DFT results

crystal & case & functional & remark & result \\
\hline
α-cristobalite SiO$_2$(101) with an F coverage of 4.9 nm⁻² & ligand transfer F* + NbCl5 → Cl* + NbFCl4, which hands Cl to a top Si atom (originally bonded to 3 O and 1 F), 1.63 nm² cell & r2SCAN+rVV10 & this method missed its lab check on barriers; a higher saddle may lie on the way & activation barrier (from the adsorbed state) 1.05 eV; transition-state energy (relative to the separated reactants) 0.58 eV; reverse barrier (from the adsorbed products) 0.75 eV; overall barrier (largest rise from any state to a later one, desorption included) 1.05 eV \\
Si(100)-(2×1):Br with one Br on each dimer atom & etch step (*Si)2(*SiBr)SiBr + Br2(g) → (*Si)2SiBr2 + *SiBr2 (Br2 breaking the Si-Si dimer bond), 1.18 nm² cell & r2SCAN+rVV10 & this method missed its lab check on barriers; a lower path may exist & activation barrier (from the adsorbed state) 0.98 eV; transition-state energy (relative to the separated reactants) 0.74 eV; overall barrier (largest rise from any state to a later one) 0.98 eV \\